Simulation summary

## chalcopyrite ZnSiAs2 (I-42d)
HSE06 with spin-orbit coupling where it matters, averaged at 300 K, over all directions results
HSE06 mean hole effective mass mh*: 0.36 m_0

## tetragonal TlInTe2 (I4/mcm)
HSE06 with spin-orbit coupling where it matters, averaged at 300 K, over all directions results
HSE06 mean hole effective mass mh*: 0.48 m_0

## Zn2NCl (Pna21)
HSE06 with spin-orbit coupling where it matters, averaged at 300 K, over all directions results
HSE06 mean hole effective mass mh*: 1.93 m_0

## Ca5As4P4 (C2/m)
HSE06 with spin-orbit coupling where it matters, averaged at 300 K, over all directions results
HSE06 mean hole effective mass mh*: 0.69 m_0

## B2AsP (I-42d)
HSE06 with spin-orbit coupling where it matters, averaged at 300 K, over all directions results
HSE06 mean hole effective mass mh*: 0.39 m_0

## BeTe (F-43m)
HSE06 with spin-orbit coupling where it matters, averaged at 300 K, over all directions results
HSE06 mean hole effective mass mh*: 0.38 m_0

## ZnTe (zinc telluride) (F-43m)
HSE06 with spin-orbit coupling where it matters, averaged at 300 K, over all directions results
HSE06 mean hole effective mass mh*: 0.46 m_0
experiment: hole mass 0.6 m_e (zinc blende, single value)

## chalcopyrite CdSnP2 (I-42d)
HSE06 with spin-orbit coupling where it matters, averaged at 300 K, over all directions results
HSE06 mean hole effective mass mh*: 0.44 m_0

## chalcopyrite magnesium silicon arsenide
HSE06 with spin-orbit coupling where it matters, averaged at 300 K results
HSE06 mean hole effective mass mh*: 0.38 m_0

## Ca3AsBr3 (Pm-3m)
HSE06 with spin-orbit coupling where it matters, averaged at 300 K, over all directions results
HSE06 mean hole effective mass mh*: 0.53 m_0

## BaAs2P (C2/m), carriers: holes
HSE06 with spin-orbit coupling where it matters, averaged at 300 K results
HSE06 mean hole effective mass mh*: 0.29 m_0